DFT results

According to AM05, ordered Ge0.125Si0.875 [C2/m, monoclinic] has a density of states within about 0.4 eV of the Fermi energy of 0.467 states/eV per atom.

According to r2SCAN, a neutral gold vacancy (VAu) in CaAuCuGe2 [I-4m2, tetragonal] (25-atom host supercell) has a density of states within about 0.4 eV of the Fermi energy of 0.360 states/eV per atom.

According to PBEsol, ruthenium-site nickel (NiRu) (site 3 of 7) in Ru7Ir5 [P3m1, trigonal] (14.3% Ni substitution) has a density of states within about 0.4 eV of the Fermi energy of 0.969 states/eV per atom.

At the r2SCAN level, the (001) surface of BiInO3 (bismuth indate) [Pnma, orthorhombic] (film thickness 5.6 Å) shows a calculated smallest direct gap of 2.940 eV.

According to rev-vdW-DF2, a neutral calcium vacancy (VCa) (next to 10 Al and 3 Pd) in Ca2PdCuAl4 [Amm2, orthorhombic] (32-atom host supercell) has a density of states within about 0.4 eV of the Fermi energy of 0.413 states/eV per atom.

According to mBEEF, ZnN6 [P1, triclinic] has a calculated largest gap near EF of 4.339 eV and a calculated HOMO-LUMO energy gap ΔEHL of 4.339 eV.

At the PBEsol level, a neutral hafnium vacancy (VHf) in MgHfNi4 [F-43m, cubic] (24-atom host supercell) shows a density of states within about 0.4 eV of the Fermi energy of 0.891 states/eV per atom.

At the PET-OMat-S (machine-learned potential) level, the (010) surface of MgHg2SSe2 [Cmc21] (3.6 Å film) shows a surface energy γ of 0.2 J/m².

At the r2SCAN level, the (010) La3GaO surface [C2/m, monoclinic] (film thickness 8.7 Å) shows a surface energy γ of 0.8 J/m².

According to HSEsol, BeZn3Se4 [I-42m, tetragonal] has a calculated smallest direct gap of 2.788 eV.

At the SCAN level, CoRuCuAl3 [I4/mmm, tetragonal] (remark: doubtful: the average over energy may be far from the value at the Fermi level itself, and can even change the other way) shows a density of states within about 0.4 eV of the Fermi energy of 0.297 states/eV per atom.

At the LDA level, a neutral tellurium vacancy (VTe) in HgTeSe2 [C2/m, monoclinic] (relative to the pure elements, supercell of 36 atoms) (remark: doubtful: it includes the strain energy of another functional's geometry) shows a defect formation energy of 1.2 eV.